First-principles data

TM gives In4NAs3 in P3m1, trigonal (at 3 GPa) a mean atomic volume of 23.7 Å^3/atom.